Computed values

| formula | space group | system | functional | remark | log₁₀ c_v for 50% Cl trapping at 100 °C (c_v in vacancies per host atom) | log₁₀ c_v for 50% Cl trapping at 400 °C (c_v in vacancies per host atom) | log₁₀ c_v for 50% Cl trapping at 800 °C (c_v in vacancies per host atom) |
|---|---|---|---|---|---|---|---|
| TiSi2 | Cmcm | one Cl atom captured by the Ti monovacancy | PBEsol on rescaled r2SCAN geometries | not checked against measurements | -42.4 | -23.9 | -15.4 |
| TiAl | P4/mmm | one Cl atom captured by the Ti monovacancy | r2SCAN | not checked against measurements; run without spin, though r2SCAN would give the crystal moments | -36.4 | -20.8 | -13.6 |
| Ti2AlN | P63/mmc | one Cl atom captured by the Al monovacancy | r2SCAN+rVV10 on rescaled r2SCAN geometries | not checked against measurements | -52.5 | -29.6 | -19.0 |
| NbB2 | P6/mmm | one Cl atom captured by the B monovacancy | RPBE on rescaled r2SCAN geometries | not checked against measurements; the real crystal is probably full of vacancies, unlike this ideal one; the small cell strains the interstitial, raising its energy | -44.8 | -25.2 | -16.2 |
| Mo3Si | Pm-3n | one Cl atom captured by the Si monovacancy | r2SCAN+rVV10 on rescaled r2SCAN geometries | not checked against measurements | -87.9 | -49.4 | -31.5 |